DFT results

With r2SCAN meta-GGA, we obtain for an O atom (bonded to 3 Ga; 2.91 Å from the defect) at an O vacancy (charge 0; the missing O was bonded to 3 Ga; nearest metals Ga at 1.5 Å, Ga at 1.6 Å, Ga at 2.8 Å, Ga at 3.1 Å and Ga at 3.7 Å) in amorphous oxide of Ga and Zn in the atomic ratio 5:1 (remark: not checked against measurements; a learned potential made the glass; with the core hole its sign may differ) an initial-state O 1s core-level shift (CLS) from the mean O binding energy in the defect-free film of 0.01 eV and an initial-state O 1s core-level shift (CLS) from the same atom's binding energy in the pristine structure of 0.20 eV.

With r²SCAN + T-matrix, we obtain for B on As's site in zinc-blende InAs [F-43m] (charge -2) (remark: not checked against measurements; the defect's scattering is probably a little low; a charged defect's resonance can depend on the cell's size; the host's gap nearly or wholly closes in this functional) a lowest resonant phonon-scattering frequency, sharp or broad, from the scattering phase shifts of 2.4 THz.